First-principles data

Crystal, Space group, Case, lab value, Method, Remark, Result
Cu₈Ge, "I4/mmm, #139", -, -, PBEsol, without LO-TO splitting, highest-frequency Γ mode without LO–TO splitting 224 cm^-1
ScPtGa, "P6̄m2, #187", "neutral Bᵢ defect, 36 atoms per supercell", -, r2SCAN+rVV10, "doubtful: the cells may differ in a second way, such as a distortion that only some of them made, so their differences needn't come from the stated change", average DOS within approximately ±0.4 eV of the Fermi level 0.449 states/eV per atom
stannite Cu2ZnGeS4, I-42m, -, "band gap 2.25 eV (stannite, 300 K, direct)", DD-PBE0, -, calculated largest gap near E_F 1.357 eV; calculated energy gap between occupied and unoccupied states 1.357 eV
Ca₂Au₃InAl₄, "P4̄m2, #115", "Ge_In defect, site fraction 1/4", -, WC, doubtful: it includes the strain energy of another functional's geometry, substitutional energy -0.29 eV
rutile IrO₂, -, "(101)-oriented surface, d_slab = 5.2 Å", -, MACE-MPA-0 (machine-learned potential), -, surface energy σ 1.51 J/m2
Sc₃Zr, "P4/mmm, #123", -, -, HSE06, -, calculated band-gap energy 0.00 eV
Cs₂N₃Br, "P4/mbm, #127", "(100)-oriented surface, d_slab = 12.5 Å", -, HSEsol, doubtful: it includes the strain energy of another functional's geometry, surface energy σ 0.15 J/m2
L12 MnPt3, Pm-3m, "Ga substituting for Mn, 1 in 8", -, SevenNet-l3i5 (machine-learned potential), -, substitutional energy -0.13 eV
NbIr, Pmma, "(100) surface, 6.8 Å film", -, TM, -, average DOS within approximately ±0.2 eV of the Fermi level 1.187 states/eV per atom
AuSnBi, "F4̄3m, #216", "neutral Bi_Sn defect, 24-atom simulation cell, with respect to the elemental phases", -, SevenNet-l3i5 (machine-learned potential), -, energy of formation 0.12 eV
Sn₈Ge₇Si, "P3m1, #156", "neutral Si_Ge defect (site 6 of 7), 48-atom simulation cell, with respect to the elemental phases", -, PBEsol, -, energy of formation 0.22 eV
CdHg₂S₃, "Cm, #8", "neutral v_Hg defect, 30-atom simulation cell, with respect to the elemental phases", -, r2SCAN, doubtful: it includes the strain energy of another functional's geometry, energy of formation 2.51 eV
CoPdNi₄, "C2/m, #12", -, -, HSE06, -, total magnetic moment per atom 0.97 μB per atom
VCuAl, "P4/nmm, #129", "Zr_V defect, site fraction 1/8", -, MACE-MPA-0 (machine-learned potential), -, substitutional energy 0.93 eV
SiSSe, "P2₁/c, #14", "two-dimensional crystal, 3-layer", -, HISS, doubtful: the cell may not be fully relaxed, E_vac − E_CBM 2.92 eV
shcherbinaite (V₂O₅), -, "Br_O defect (1-fold site), site fraction 1/20", -, PBEsol, -, total spin magnetic moment of the cell 1 μB; maximum local spin moment 0.193 μB
Tl₂MnGeCl₆, "R3̄, #148", "neutral Ge_Tl defect, 30 atoms per supercell", -, PBEsol+DMFT, not the ground state, largest paramagnetic-state d-shell local moment at long times 4.844 μB; largest instantaneous d-shell magnetic moment 4.860 μB
GdPd₂Si, "Pnma, #62", -, -, PBEsol, -, bulk modulus K 137 GPa
AuZnGe, "F4̄3m, #216", "(110)-oriented surface, d_slab = 8.6 Å", -, PBEsol, -, surface energy σ 0.90 J/m2
Fr₂ZnTe₂, "C2/c, #15", -, -, DD-r2SCANH, -, calculated largest gap near E_F 3.282 eV; calculated energy gap between occupied and unoccupied states 3.282 eV
Sc₄AsS₂, "P2₁/m, #11", "Ge_As defect, site fraction 1/4", -, vdW-DF3-opt2, -, average DOS within approximately ±0.4 eV of the Fermi level 0.621 states/eV per atom
Sc₆In₂N, "Fm3̄m, #225", "(111)-oriented surface, d_slab = 10.3 Å", -, HSE06, -, calculated band-gap energy 0.00 eV
Sc₂ZrNi₄Si₄, "Immm, #71", "Pb_Si defect (6-fold site), site fraction 1/16", -, LDA, -, average DOS within approximately ±0.4 eV of the Fermi level 0.562 states/eV per atom
Cr₅NiS₈, "P1̄, #2", -, -, PBEsol+DMFT, not the ground state, largest paramagnetic-state d-shell local moment at long times 2.825 μB; largest instantaneous d-shell magnetic moment 3.126 μB
Zr₅Te₆, "P3̄m1, #164", "Lu_Zr defect (site 1 of 4), site fraction 1/15", -, GAM, -, average DOS within approximately ±0.4 eV of the Fermi level 0.619 states/eV per atom
Cu₂SnP₂, "P3̄m1, #164", -, -, HSE06, -, average DOS within approximately ±0.2 eV of the Fermi level 0.333 states/eV per atom
Li₃YAs₂, -, "(101̄0)-oriented film, film thickness ~11 Å, plane indexed on the ordered lattice", -, PBEsol, -, E_vac − E_VBM 3.83 eV
RhNi₅Cu₆, "P2/m, #10", -, -, r2SCAN, doubtful, formation enthalpy 0.09 eV atom⁻¹
ZrMoO₄, "Cmmm, #65", -, -, PBEsol, -, longitudinal acoustic velocity (polycrystalline average) 7.686 km s⁻¹; transverse acoustic velocity v_T in polycrystalline form 3.870 km s⁻¹; Debye temperature derived from elastic moduli 564.2 K
La2ScPt4Al3, C222, "Hg substituting for Al (4-fold site), 1 in 9", -, PBEsol, -, average DOS within approximately ±0.4 eV of the Fermi level 0.743 states/eV per atom
MnCuGa, P-62m, "(10-10) surface, 14.1 Å film", -, PBEsol, -, average DOS within approximately ±0.2 eV of the Fermi level 0.606 states/eV per atom; spin polarization near E_F -41.96 %; maximum local spin moment 3.461 μB
BiAsSe, "Pnma, #62", "Te_As defect, site fraction 1/8", -, optB86b-vdW, doubtful: it includes the strain energy of another functional's geometry, substitutional energy 0.05 eV